Simulation summary

Q: What does r²SCAN on HSE06 geometries give for Ag on Zn's site next to N on O's site in wurtzite ZnO (space group P63mc) (charge +2, spin 1, about Cs symmetry, nucleus: N with 1 O at 1.26 Å, 1 Zn at 2.05 Å and 1 Ag at 2.13 Å, part of the defect and with the most spin)?
A: The quadrupole coupling eQVzz/h of ¹⁴N is 2.24 MHz and the net spin on the atom (in its Voronoi cell) is 1.062 electrons.

Q: What does r²SCAN on HSE06 geometries give for Zn replacing Al next to O replacing N (ZnAl–ON) in 2H-AlN (charge +1, spin 1/2, about Cs symmetry, nucleus: N with 4 Al at 1.88 to 1.90 Å, 2.96 Å from the atom with the most spin)?
A: The quadrupole coupling eQVzz/h of ¹⁴N is 0.32 MHz and the net spin on the atom (in its Voronoi cell) is 0.047 electrons.

Task: estimate the r²SCAN on HSE06 geometries result for Si on B's site next to Si on B's site in BN (space group F-43m) (charge +1, spin 1/2, about C2v symmetry, nucleus: N with 4 B at 1.57 to 1.58 Å, 2.93 Å from the atom with the most spin).
Answer: quadrupole coupling eQVzz/h of ¹⁴N 0.43 MHz and net spin on the atom (in its Voronoi cell) 0.018 electrons

Q: What does r²SCAN on HSE06 geometries give for As on N's site next to interstitial H in wurtzite GaN (space group P63mc) (charge 0, spin 1/2, about Cs symmetry, nucleus: N with 1 H at 1.06 Å and 3 Ga at 1.90 Å, 2.87 Å from the atom with the most spin) (remark: this charge is never the stable one)?
A: The quadrupole coupling eQVzz/h of ¹⁴N is 0.85 MHz and the net spin on the atom (in its Voronoi cell) is 0.154 electrons.

Task: estimate the r²SCAN on HSE06 geometries result for Tc replacing Si (TcSi) in β-N₄Si₃ (charge -2, spin 1/2, about C1 symmetry, nucleus: N with 2 Si at 1.64 to 1.65 Å and 1 Tc at 1.96 Å, 1.96 Å from the atom with the most spin).
Answer: quadrupole coupling eQVzz/h of ¹⁴N 0.86 MHz and net spin on the atom (in its Voronoi cell) 0.053 electrons

Q: What does r²SCAN on HSE06 geometries give for Sr replacing La next to N replacing O (SrLa–NO) in hexagonal La₂O₃ (space group P3̄m1, trigonal) (charge +3, spin 1/2, on the O site with 4 La at a mean 2.39 Å, about C1 symmetry, nucleus: N with 2 O at 1.35 Å, 1 Sr at 2.66 Å and 3 La at 2.68 to 3.29 Å, part of the defect and with the most spin)?
A: The quadrupole coupling eQVzz/h of ¹⁴N is 4.84 MHz and the net spin on the atom (in its Voronoi cell) is 0.565 electrons.

Task: estimate the r²SCAN on HSE06 geometries result for an O-on-N antisite next to Al replacing Si (ON–AlSi) in sinoite (N₂OSi₂) (charge -1, spin 1/2, about C1 symmetry, nucleus: N with 3 Si at 1.72 to 1.74 Å, 1.74 Å from the atom with the most spin) (remark: this charge is never the stable one).
Answer: quadrupole coupling eQVzz/h of ¹⁴N -2.02 MHz and net spin on the atom (in its Voronoi cell) 0.065 electrons